r²SCAN run on Ge5 N8 Si1 (Pm, no. 6) finished: mean electronic relative permittivity = 4.747
WC run on C1 Hf1 N2 Zr2 (P3m1, no. 156) finished: density of states within about 0.2 eV of the Fermi level = 0.285 states/eV per atom
GGA-PBEsol run on Al2 Ga1 N3 (P3m1, no. 156), +3% axial strain in the [0001] direction finished: mean transverse strain = -0.442 %
RPBE run on Pt3 S1 Se5, two-dimensional (2D) nanosheet (remark: doubtful) finished: ionization potential = 5.82 eV
HSEsol run on Pb2ZrTiO6 (I4mm) finished: calculated smallest direct gap = 3.708 eV
r²SCAN run on Cu2ZnSnS4 (I-4), -2.4% biaxial strain in the (001) plane finished: strain normal to the (001) plane = 2.962 %
GGA-PBE run on Ge1 Si4 Sn3 (P2, no. 3), -1% isotropic strain within the (001) plane finished: density of states within about 0.2 eV of the Fermi level = 0.035 states/eV per atom, energy relative to the unstrained cell = 1.735 meV/atom, mean in-plane stress, positive in tension = -1.072 GPa
GGA-PBE run on monteponite (cadmium(II) oxide), keeping the CaO lattice finished: shear modulus (Hill average) = 39.61 GPa, Young's modulus (Hill average) = 105.7 GPa, elastic constant C11 = 147.6 GPa, elastic constant C12 = 86.10 GPa, elastic constant C44 = 46.94 GPa, Poisson's ratio (Hill average) = 0.335
r²SCAN run on thallium monoselenide (F-43m, no. 216) finished: density of states within about 0.2 eV of the Fermi level = 0.630 states/eV per atom, mean Fermi velocity = 4.509 10⁵ m/s, energy relative to the I4/mcm structure = 182.9 meV/atom
SevenNet-l3i5 (machine-learned potential) run on Pb4 S4 Se1 Sn1 (R3m, no. 160), -2.4% isotropic strain within the (11-20) plane finished: volume = 26.5 Å³ per atom
r²SCAN run on Hf1 Si4 Ta2 Ti1 (Pmm2, no. 25) finished: formation energy = -0.32 eV per atom
PET-MAD-S 1.6+D3(BJ) (machine-learned potential) run on Ga8As7P (P3m1) finished: volume = 22.1 Å³ per atom
vdW-DF-C09 run on Al1 C3 Si1 Ti5 (R3m, no. 160) finished: volume = 12.6 Å³ per atom
r²SCAN+rVV10 run on Mo3 Nb1 Te8 (Pm, no. 6) (remark: doubtful: it includes the strain energy of another functional's geometry) finished: formation energy = -0.33 eV per atom
RPBE run on hexagonal WO3 (P6/mmm), +2% uniaxial strain along [1-100] finished: calculated smallest direct gap = 1.223 eV [measured: unstrained WO3 (P21/c): smallest direct gap = 3.5 eV (direct optical gap, photoelectrochemical)]
PBE+D3(BJ) run on S3 Se1 Sn2 (Pmc2_1, no. 26) finished: longest distance from S to its first shell of neighbours = 2.606 Å
GFN1-xTB (tight binding) run on Ge1 Si1 (R-3m, no. 166) finished: volume = 23.0 Å³ per atom
LDA run on Co3 Mo1 Ru3 Ta1 (Pm, no. 6) (remark: doubtful: it includes the strain energy of another functional's geometry) finished: formation energy = -0.13 eV per atom
LDA run on Co1 Ir1 (R-3m, no. 166), +0.8% axial strain in the [11-20] direction (remark: not the ground state) finished: density of states within about 0.2 eV of the Fermi level = 1.492 states/eV per atom, mean Fermi velocity = 3.785 10⁵ m/s, spin polarisation near the Fermi level = -4.84 %, largest spin moment on one atom = 1.287 μB, energy relative to the unstrained cell = 1.200 meV/atom, uniaxial stress, positive in tension = 3.999 GPa
GGA-PBEsol run on InLiO (P4/mmm) finished: bulk modulus = 78 GPa
PET-OMat-S (machine-learned potential) run on Al1 N6 Sc3 Y2 (P3m1, no. 156), +1% isotropic strain within the (0001) plane finished: volume = 12.2 Å³ per atom
GGA-PBEsol run on bismuth niobate (Cmmm, no. 65) finished: lowest optical phonon at the zone centre (negative if imaginary) = -185.1 cm⁻¹
HSE run on zinc-blende gallium(III) nitride (F-43m, no. 216) finished: calculated smallest direct gap = 3.053 eV [measured: band gap = 3.3 eV (cubic)]
SCAN run on NbAs2 (Pa-3) finished: density of states within about 0.4 eV of the Fermi level = 1.132 states/eV per atom
LDA run on Al2 As1 P1 (P3m1, no. 156), +3% strain along the [0001] axis, no transverse cell relaxation (remark: without LO-TO splitting) finished: highest zone-center phonon frequency = 438 cm⁻¹
PBE+D3(BJ) run on WMoN2Cl2 (P-6m2) finished: volume = 13.6 Å³ per atom
MACE-MPA-0 (machine-learned potential) run on In6N5P (Cm) finished: bulk modulus = 97 GPa
r²SCAN run on Ga2 S1 Se1 (P6_3mc, no. 186), +0.75% isotropic strain within the (0001) plane (remark: doubtful) finished: mean electron effective mass = 0.18 electron masses
MACE-MPA-0+D3(BJ) (machine-learned potential) run on InGaAl2S6 (R3) (remark: without LO-TO splitting) finished: highest zone-center phonon frequency = 370 cm⁻¹
r²SCAN run on simple cubic Bi (Pm-3m) finished: density of states within about 0.2 eV of the Fermi level = 0.515 states/eV per atom, mean Fermi velocity = 17.77 10⁵ m/s
GGA-PBE run on C15 MgZn2 (remark: without LO-TO splitting) finished: highest zone-center phonon frequency = 267 cm⁻¹
HSE06+D3(BJ) run on Al2 N1 P1 (P3m1, no. 156), +1.5% isotropic strain within the (0001) plane finished: calculated smallest direct gap = 0.339 eV